Computed values

Task: estimate the WC result for a neutral F interstitial in MnNiF4 (Cmmm) (24-atom cell).
Answer: total magnetic moment per cell 11 μ_B and largest single-site spin moment (m<sub>max</sub>) 4.513 μ_B

Task: estimate the PBE+D3(BJ) result for Cl<sub>Se</sub> (site 4 of 5) in Mo<sub>4</sub>S<sub>2</sub>Se<sub>5</sub>Te (P3m1, No. 156) (doped with 20% chlorine) (remark: doubtful).
Answer: total magnetic moment per cell 0.358 μ_B and largest single-site spin moment (m<sub>max</sub>) 0.264 μ_B

Q: What does DFT (PBE) give for neutral V<sub>K</sub> (site 2 of 3) in K<sub>6</sub>Si<sub>2</sub>O<sub>7</sub> (P2<sub>1</sub>/c, No. 14) (periodic cell with 30 atoms)?
A: The total magnetic moment per cell is 1 μ_B and the largest single-site spin moment (m<sub>max</sub>) is 0.117 μ_B.

Task: estimate the HSEsol result for Bi<sub>Hf</sub> in a sheet of HfSSe (doped with 14.3% bismuth) (remark: doubtful).
Answer: total magnetic moment per cell 0.000 μ_B and largest single-site spin moment (m<sub>max</sub>) 0.000 μ_B

Task: estimate the DFT (r2SCAN) result for Ag<sub>Mg</sub> in ilmenite-type MgGeO<sub>3</sub> (sublattice concentration 1/8).
Answer: total magnetic moment per cell 1 μ_B and largest single-site spin moment (m<sub>max</sub>) 0.438 μ_B

Q: What does DFT (PBE) give for a neutral Si vacancy (site 1 of 3) in SnSiC2 (P3m1) (36-atom cell) (remark: doubtful: the moment doesn't fit the electron count, so bands are partly filled on this k-mesh)?
A: The total magnetic moment per cell is 1.659 μ_B and the largest single-site spin moment (m<sub>max</sub>) is 0.409 μ_B.

Task: estimate the PBEsol+D3(BJ) result for Zn replacing Al in AlCl3 (C2/m) (-1.5% equibiaxial strain parallel to (001), Zn doping level 12.5%) (remark: doubtful: the moment doesn't fit the electron count, so bands are partly filled on this k-mesh).
Answer: total magnetic moment per cell 0.740 μ_B and largest single-site spin moment (m<sub>max</sub>) 0.076 μ_B

Q: What does DFT (PBE) give for neutral V<sub>Si</sub> (site 9 of 11) in GeSi<sub>11</sub> (Cm, No. 8) (periodic cell with 36 atoms) (remark: doubtful)?
A: The total magnetic moment per cell is 0.333 μ_B and the largest single-site spin moment (m<sub>max</sub>) is 0.070 μ_B.

Task: estimate the DFT (PBE) result for N<sub>O</sub> (site 1 of 8) in hafnium zirconium titanium oxide (Hf<sub>2</sub>ZrTiO<sub>8</sub>) (Pm, No. 6) (sublattice concentration 1/16).
Answer: total magnetic moment per cell 1 μ_B

Task: estimate the DFT (LDA) result for Sb substituting for Te (7-fold site) in Na6MnTe4 (P63mc) (12.5% Sb).
Answer: total magnetic moment per cell 9 μ_B and largest single-site spin moment (m<sub>max</sub>) 3.911 μ_B

Q: What does DFT (r2SCAN) give for Cl<sub>S</sub> in platinum sulfide (PtS<sub>2</sub>) (P-3m1, No. 164) (biaxial ε<sub>∥</sub> = -0.8% on (0001), doping level 1/18) (remark: doubtful)?
A: The total magnetic moment per cell is 0.481 μ_B and the largest single-site spin moment (m<sub>max</sub>) is 0.066 μ_B.

Task: estimate the DFT (PBE) result for neutral V<sub>N</sub> in willemite-II Si<sub>3</sub>N<sub>4</sub> (I-43d, No. 220) (periodic cell with 28 atoms).
Answer: total magnetic moment per cell 1 μ_B and largest single-site spin moment (m<sub>max</sub>) 0.045 μ_B

Q: What does DFT (PBEsol) give for neutral V<sub>Sb</sub> in Al<sub>3</sub>PAsSb (Cm, No. 8) (periodic cell with 36 atoms) (remark: doubtful: the moment doesn't fit the electron count, so bands are partly filled on this k-mesh)?
A: The total magnetic moment per cell is 0.885 μ_B and the largest single-site spin moment (m<sub>max</sub>) is 0.083 μ_B.

Q: What does DFT (PBEsol) give for Y<sub>Zr</sub> in hafnium titanium zirconium oxide (HfTiZr<sub>2</sub>O<sub>8</sub>) (C222, No. 21) (sublattice concentration 1/6)?
A: The total magnetic moment per cell is 1 μ_B and the largest single-site spin moment (m<sub>max</sub>) is 0.336 μ_B.

Task: estimate the DFT (PBEsol) result for Ag<sub>Ba</sub> in barium lanthanum tantalum oxide (Ba<sub>2</sub>LaTaO<sub>6</sub>) (C2/m, No. 12) (sublattice concentration 1/8).
Answer: total magnetic moment per cell 1 μ_B and largest single-site spin moment (m<sub>max</sub>) 0.265 μ_B

Task: estimate the DFT (PBE) result for Mo<sub>Mn</sub> in intermetallic Mn<sub>3</sub>Ir (P6<sub>3</sub>/mmc, No. 194) (doped with 8.33% molybdenum) (remark: doubtful: the cells may be in different spin or electronic states, so their differences needn't come from the stated change).
Answer: total magnetic moment per cell 1.199 μ_B

Q: What does DFT (PBE) give for neutral La<sub>Nb</sub> (site 2 of 2) in lanthanum yttrium niobium oxide (LaYNb<sub>2</sub>O<sub>8</sub>) (C2, No. 5) (periodic cell with 24 atoms)?
A: The total magnetic moment per cell is 2 μ_B and the largest single-site spin moment (m<sub>max</sub>) is 0.401 μ_B.

Task: estimate the DFT (LDA) result for neutral H<sub>i</sub> in indium gallium sulfide (InGaS<sub>2</sub>) (P-6m2, No. 187) (periodic cell with 32 atoms) (remark: doubtful).
Answer: total magnetic moment per cell 0.334 μ_B and largest single-site spin moment (m<sub>max</sub>) 0.053 μ_B

Task: estimate the DFT (PBE) result for neutral V<sub>In</sub> in scandium indium oxide (Sc<sub>3</sub>InO<sub>6</sub>) (R3, No. 146) (periodic cell with 40 atoms).
Answer: total magnetic moment per cell 2.998 μ_B and largest single-site spin moment (m<sub>max</sub>) 0.453 μ_B

Task: estimate the DFT (PBE) result for a neutral F interstitial in CoF2 (P42/mnm) (24-atom cell).
Answer: total magnetic moment per cell 25 μ_B and largest single-site spin moment (m<sub>max</sub>) 2.759 μ_B

Q: What does DFT (r2SCAN) give for Cu<sub>Zn</sub> (next to 3 S and 1 Se) in Zn<sub>2</sub>SSe (P3m1, No. 156) (biaxial ε<sub>∥</sub> = +3% on (0001), doping level 1/18) (remark: doubtful)?
A: The total magnetic moment per cell is 0.979 μ_B and the largest single-site spin moment (m<sub>max</sub>) is 0.341 μ_B.

Q: What does DFT (PBEsol) give for a neutral Sc vacancy in YScInN3 (I4mm) (30-atom cell) (remark: doubtful: the moment doesn't fit the electron count, so bands are partly filled on this k-mesh)?
A: The total magnetic moment per cell is 1.855 μ_B and the largest single-site spin moment (m<sub>max</sub>) is 0.182 μ_B.

Q: What does DFT (PBE) give for Ca<sub>Na</sub> in sodium iron oxide (NaFeO<sub>2</sub>) (C2/m, No. 12) (sublattice concentration 1/8) (remark: doubtful: the moment doesn't fit the electron count, so bands are partly filled on this k-mesh)?
A: The total magnetic moment per cell is 0.520 μ_B and the largest single-site spin moment (m<sub>max</sub>) is 3.818 μ_B.

Task: estimate the r²SCAN+rVV10 result for neutral Mo<sub>Te</sub> in Mo<sub>2</sub>S<sub>3</sub>Te (P3m1, No. 156) (periodic cell with 24 atoms).
Answer: total magnetic moment per cell 2 μ_B and largest single-site spin moment (m<sub>max</sub>) 1.631 μ_B